{"compound": "NSiTi", "space_group": "No. 31", "method": "DFT-LDA", "remark": "doubtful: it includes the strain energy of another functional's geometry", "formation energy [eV/atom]": -0.90}
{"compound": "α-cristobalite O₂Si", "lab value": "formation enthalpy = -906 kJ/mol, or -3.13 eV/atom (α-cristobalite, 298 K)", "method": "WC", "formation energy [eV/atom]": -2.77}
{"compound": "AgBeSb", "space_group": "No. 186", "method": "LAK", "formation energy [eV/atom]": 0.25}
{"compound": "Mg5Zn3SSe7", "space_group": "R3m", "method": "DFT (PBEsol)", "formation energy [eV/atom]": -1.02}
{"compound": "CN₂RuTa₂", "space_group": "No. 8", "method": "DFT (PBE)", "formation energy [eV/atom]": -0.39}
{"compound": "C₂HfSi", "space_group": "No. 156", "method": "PET-OMat-S+D3(BJ) (machine-learned potential)", "formation energy [eV/atom]": -0.14}
{"compound": "Fe₂O₆PbSr", "space_group": "No. 123", "method": "TPSS", "remark": "doubtful: it includes the strain energy of another functional's geometry", "formation energy [eV/atom]": -1.60}
{"compound": "TaW4CN4", "space_group": "P-6m2", "method": "PET-OMAD-S (machine-learned potential)", "formation energy [eV/atom]": -0.53}
{"compound": "Ba₃Ge₁₆Mn₄", "space_group": "No. 139", "method": "DFT (PBE)", "formation energy [eV/atom]": -0.14}
{"compound": "BInN₄Sc₂", "space_group": "No. 10", "method": "PET-MAD-S 1.6 (machine-learned potential)", "formation energy [eV/atom]": -1.04}
{"compound": "ordered AlP₀.₅As₀.₅", "space_group": "No. 9", "method": "PBE+D3(BJ)", "remark": "doubtful: it includes the strain energy of another functional's geometry", "formation energy [eV/atom]": -0.49}
{"compound": "AuGaTe2", "space_group": "R3m", "method": "PET-OMat-S (machine-learned potential)", "formation energy [eV/atom]": -0.19}